Simulation summary

PdNiGeSi (Pmn21), (010) surface, 5.7 Å film; DFT-r2SCAN; surface energy γ: 1.41 J m⁻²
ZrTiSi2 (#31), (010) face, 20.1 Å film; DFT-PBE (remark: doubtful: it includes the strain energy of another functional's geometry); surface energy γ: 2.45 J m⁻²
CdZnSe2 (#26), (010) face, 14.4 Å film; DFT-r2SCAN; surface energy γ: 0.36 J m⁻²
Cd2STe (#156), (11-20) face, 4.3 Å film; DFT-PBEsol; surface energy γ: 0.22 J m⁻²
Ga2Al3Sb4As (#160), (11-20) face, 6.5 Å film; PBEsol+D3(BJ) (remark: doubtful: it includes the strain energy of another functional's geometry); surface energy γ: 0.88 J m⁻²
KHg2 (#74), (110) face, 4.3 Å film; DFT-r2SCAN; surface energy γ: 0.31 J m⁻²
yttrium oxytelluride (#139), (100) face, 9.7 Å film; DFT-PBEsol; surface energy γ: 1.33 J m⁻²
NbW (#65), (010) face, 11.2 Å film; DFT-PBE (remark: doubtful: it includes the strain energy of another functional's geometry); surface energy γ: 2.59 J m⁻²
TiCoNiSi6 (#107), (100) face, 3.6 Å film; DFT-r2SCAN (remark: doubtful: it includes the strain energy of another functional's geometry); surface energy γ: 1.48 J m⁻²
zinc-blende aluminum phosphide (#216), (110) face, 7.8 Å film; SevenNet-l3i5 (machine-learned potential); surface energy γ: 0.89 J m⁻²
yttrium niobate (#13), (001) face, 13.1 Å film; DFT-PBEsol; surface energy γ: 1.03 J m⁻²
In3AlGaN2As3 (#8), (010) face, 5.8 Å film; PET-OMat-S+D3(BJ) (machine-learned potential); surface energy γ: 0.81 J m⁻²